In3AsSb2 (space group P-4m2) | HSE06 | calculated HOMO-LUMO gap 0.152 eV
TaVCSe₂ (space group P3m1), isolated sheet, 1-layer-thick film | rVV10 | cleavage energy Ecl 0.50 J/m^2